{"compound": "amorphous form of InGaZnO4", "system": "O atom (bonded to 2 In and 2 Zn; 3.88 Å from the defect) at interstitial H (charge +1; as a hydroxyl; nearest metals In at 2.6 Å, In at 2.6 Å, In at 2.8 Å, Ga at 3.3 Å and In at 3.3 Å)", "method": "HSE06 on r2SCAN geometries", "remark": "such values missed their lab check; a learned potential made the glass; the sign means little, as η is near 1", "¹⁷O quadrupole coupling C_Q (eQV_zz/h) [MHz]": 3.85}
{"compound": "amorphous SiO2 with 4.1 Si-CH3 groups/nm²", "system": "Si atom (in a molecule with no bond to the surface; bonded to 2 H and 2 N) of intact adsorbed SiH2(NEt2)2, adsorption density 0.69 nm⁻²", "method": "PBEsol ΔSCF on r2SCAN+rVV10 geometries", "remark": "its lab check passed, but had no case like this; one small patch, and a learned potential made the glass", "Si 2p3/2 XPS peak position on a binding-energy scale zeroed at the adsorbate-free surface's vacuum level and calibrated with one measured line [eV]": 105.24, "binding energy offset of the silicon 2p3/2 photoemission peak from the substrate's own peak [eV]": -2.59}
{"compound": "wurtzite-type AlN with boron substituted on 8.33% of the cation sites", "system": "film orientation (0001), biaxial strain +3%, one Al44B4N48 SQS, switching path: uniform, via layered hexagonal", "method": "PBEsol", "remark": "not checked against measurements", "polarization switching barrier [meV per formula unit]": 210.7, "total energy change on polarization reversal with the dopant configuration frozen [meV per formula unit]": 0.1}
{"compound": "the gas-phase dissociative ionization e⁻ + SiMe3(SH) → SiMe3⁺ + SH + 2 e⁻", "method": "ωB97M-V//ωB97X-D3(BJ)", "remark": "not checked against measurements", "thermochemical threshold at 0 K [eV]": 10.17}
{"compound": "an O vacancy near the interface of amorphous HfO2 on amorphous Al2O3", "system": "0.9 Å into the amorphous Al2O3 from interface 1, total charge +1, reaction: H in the O vacancy → the vacancy + H on a nearby anion", "method": "HISS", "remark": "one path at one site in one model; the products have a lower arrangement; not checked against measurements", "back-reaction barrier, Eb,rev [eV]": 0.21, "reaction energy [eV]": 3.14}
{"compound": "interstitial O at the coincidence interface of Si-terminated NiSi2(111) with Ti-terminated TiN(111)", "system": "one solute per 0.88 nm² of interface, lattice-matched at 7:12 surface cells with a 10.9° twist, mismatch strain of -2.8% and -2.8% taken up by TiN", "method": "r²SCAN", "remark": "this method missed its lab check; an idealized interface, with no sites tried inside the TiN; the conductor would break within itself first", "solute-induced change in the work of separation per solute atom in the Rice-Wang model, solute on the NiSi2 side after fracture (negative = embrittling) [eV]": 0.58, "shift in the work of separation per unit interface area due to segregation, for cleavage leaving the solute on NiSi2 [J/m^2]": 0.11}
{"compound": "the reaction Ru(cymene)(tmm)(g) + 2 (CH3)3CNH2(g) → Ru(s) + 10 C2H4(g) + 2 HCN(g)", "system": "cymene: p-cymene, tmm: trimethylenemethane", "method": "CCSD(T) with measured sublimation enthalpies", "ΔrH(298 K) [eV]": 9.02}
{"compound": "dissociative attachment (e + SeCl → Se + Cl⁻, gas phase)", "method": "ωB97M-V//ωB97X-D3(BJ)", "remark": "not checked against measurements", "thermochemical threshold at 0 K [eV]": -0.86}
{"compound": "cubic diamond (carbon)", "system": "Se at a substitutional site", "method": "r2SCAN with HSE06 band edges", "remark": "the host's gap may be too narrow", "E(+1/0) - E_VBM [eV]": 3.92, "E_CBM - E(+1/0) [eV]": 1.38, "E(0/-1) - E_VBM [eV]": 4.99, "E_CBM - E(0/-1) [eV]": 0.31}
{"compound": "the gas-phase dissociative electron attachment e⁻ + BFI → BI⁻ + F", "method": "r2SCAN-D4//ωB97X-D3(BJ)", "remark": "not checked against measurements", "thermochemical threshold at 0 K [eV]": 5.19}
{"compound": "aqueous oxidation of the Ge-H bond of GeH(GeH3)2-H (a cluster model of germanium) by H2O2 with F⁻", "system": "3 additional explicit water molecules, 1 M preassociated etchant, single-step oxidation", "method": "PBE0-D3(BJ)/SMD//B3LYP-D4", "remark": "this method missed its lab check; B3LYP-D4 and ωB97M-V disagree, so the saddle may be misplaced; ωB97M-V's barriers for Ge and SiGe are far above those from measured etch rates", "largest free energy barrier at 25 °C measured from the reactants or any preceding minimum [kJ/mol]": 128.9, "log10 of the per-bond transition state theory rate in s⁻¹ at 25 °C with 1 M preformed etchant complex": -9.8}
{"compound": "Ta substituting for Ni at the Σ3 (112)[1-10] symmetric tilt grain boundary in NiAl with the CsCl structure", "system": "substitutional at a Ni site 1.3 Å from the GB plane, one solute per 0.80 nm²", "method": "r²SCAN", "remark": "not checked against measurements", "energy change on moving the solute from a substitutional site in bulk NiAl to the segregation site [eV]": -0.66}
{"compound": "reaction Ni(CH2CHCH2)(Cp)* + H* → Ni(CH2CHCH2)* + CpH* on Si-terminated NiSi2(111)", "method": "RPBE//rev-vdW-DF2", "remark": "this method puts whole depositions too far uphill", "surface reaction energy ΔE, each adsorbate in its own cell [eV]": -1.45}
{"compound": "a-InGaZnO (In:Ga:Zn = 3:1:1)", "system": "O atom (bonded to 4 In; 3.62 Å from the defect) at an O vacancy (charge +2; the missing O was bonded to 2 In and 1 Ga; nearest metals Ga at 1.9 Å, In at 2.2 Å, In at 2.2 Å, In at 3.4 Å and In at 3.8 Å)", "method": "LAK on r2SCAN geometries", "remark": "such values missed their lab check; a learned potential made the glass; includes a lasting rearrangement of the glass", "¹⁷O quadrupole coupling C_Q (eQV_zz/h) [MHz]": 2.59}
{"compound": "an isolated pair of neutral Br and Ir atoms", "system": "lowest electronic state found, relative to the separate atoms", "method": "scalar-relativistic ωB97M-V", "remark": "not checked against measurements; lacks spin-orbit coupling, which matters here", "pair potential V(r) at r = 1.8 Å [eV]": 1.324, "pair potential V(r) at r = 2 Å [eV]": -1.873, "pair potential V(r) at r = 2.2 Å [eV]": -2.977}
{"compound": "amorphous HfO2 surface with OH at an areal density of 6.7 nm⁻²", "system": "C atom (bonded to O and 2 C) of intact adsorbed hexafluoroacetylacetone (enol), adsorption density 0.84 nm⁻²", "method": "HSE06 ΔSCF on r2SCAN+rVV10 geometries", "remark": "its lab check passed, but had no case like this; one small patch, and a learned potential made the glass; at best metastable, as a reacted form is lower; a bond of the surface opens", "C 1s XPS peak position on a binding-energy scale zeroed at the adsorbate-free surface's vacuum level and calibrated with one measured line [eV]": 292.05}